Computed values

formula; case; method; remark; result
ZrO₂:Be (3.12 cat%) in the monoclinic P21/c phase with compensating V_O on 1.56% of sites; film constrained in plane to the (111) net of the polar phase, biaxially strained by 0%, own lowest-energy orientation, alloy modeled by one Zr₃₁BeO₆₃ SQS; r²SCAN+rVV10; the monoclinic phase is strongly distorted; "effective coordination number of Be 3.0; mean bond length of Be 1.577 Å; effective coordination number of Zr 6.2; mean bond length of Zr 2.132 Å; effective coordination number of O 3.1; mean bond length of O 2.107 Å"
Be-doped polar orthorhombic HfO₂ (Pca2₁) with Be on 6.25% of cation sites and charge-compensating vacancies on 3.12% of O sites; σ = 0, single SQS configuration, Hf₃₀Be₂O₆₂; r²SCAN+rVV10; -; "effective coordination number of Be 3.4; mean bond length of Be 1.632 Å; effective coordination number of Hf 6.5; mean bond length of Hf 2.120 Å; effective coordination number of O 3.1; mean bond length of O 2.073 Å"
Be-doped polar orthorhombic Hf₀.₅Zr₀.₅O₂ (Pca2₁) with Be on 9.38% of cation sites and charge-compensating vacancies on 4.69% of O sites; σ = 0, single SQS configuration, Zr₁₅Hf₁₄Be₃O₆₁; r²SCAN+rVV10; -; "effective coordination number of Be 3.3; mean bond length of Be 1.628 Å; effective coordination number of Hf 6.5; mean bond length of Hf 2.116 Å; effective coordination number of Zr 6.5; mean bond length of Zr 2.132 Å"
rock-salt MgO with 1 Be for Mg in 16 formula units; (111) film at -2% biaxial strain, space group Cm; r²SCAN+rVV10; not checked against measurements; "effective coordination number of Be 3; largest displacement of Be from its ideal site 0.54 Å; largest displacement of O from its ideal site 0.13 Å"
wurtzite BeO with 8.33% Mg on the cation sublattice; σ = 0, single SQS configuration, Be₄₄Mg₄O₄₈; r²SCAN+rVV10; -; "effective coordination number of Be 4.0; mean bond length of Be 1.652 Å; effective coordination number of Mg 4.0; mean bond length of Mg 1.881 Å; effective coordination number of O 3.8; mean bond length of O 1.659 Å"
monoclinic (P21/c) ZrO2 with Be on 6.25% of the cation sites and compensating vacancies on 3.12% of the O sites; stress-free, one quasi-random Zr30Be2O62 cell; r²SCAN+rVV10; -; "effective coordination number of Be 3.0; mean bond length of Be 1.559 Å; effective coordination number of Zr 6.6; mean bond length of Zr 2.134 Å; effective coordination number of O 3.1; mean bond length of O 2.081 Å"
a (001) superlattice of rock-salt MgO and BeO; 5 and 1 cation planes in turn, stress-free, space group P21; r²SCAN+rVV10; "not checked against measurements; functionals give different space groups"; "effective coordination number of Be 2.9; largest displacement of Be from its ideal site 0.62 Å; largest displacement of O from its ideal site 0.31 Å"
monoclinic (P21/c) Hf0.5Zr0.5O2 with Be on 6.25% of the cation sites and compensating vacancies on 3.12% of the O sites; stress-free, one quasi-random Hf15Zr15Be2O62 cell; r²SCAN+rVV10; -; "effective coordination number of Be 3.0; mean bond length of Be 1.560 Å; effective coordination number of Hf 6.6; mean bond length of Hf 2.123 Å; effective coordination number of Zr 6.5; mean bond length of Zr 2.131 Å"